Calculations on GeAs$_{2}$Te$_{4}$ (R-3m) ((0001) in-plane biaxial strain of +2.4%, no out-of-plane cell relaxation) with DFT (LDA) (remark: without LO-TO splitting) yield a top optical phonon of 188 cm⁻¹.